α-AlF₃ (112̄0) surface, reaction Al* + 3 F* + Ga(NMe2)3(g) → Al vacancy + AlF2(NMe2)(g) + GaF(NMe2)2(g) at a top Al atom (originally bonded to 5 F), 1.39 nm² cell by RPBE//r2SCAN+rVV10 (remark: r2SCAN+rVV10 missed its lab check on which materials etch) → overall reaction energy, normalised to the number of atoms removed 2.24 eV
LaCl3(10-10), reaction La* + 3 Cl* + CH3COOH(g) → La vacancy + LaCl2(CH3COO)(g) + HCl(g) at a top La atom (originally bonded to 8 Cl), 1.96 nm² cell by RPBE//r2SCAN+rVV10 (remark: r2SCAN+rVV10 missed its lab check on which materials etch) → overall reaction energy, normalised to the number of atoms removed 2.03 eV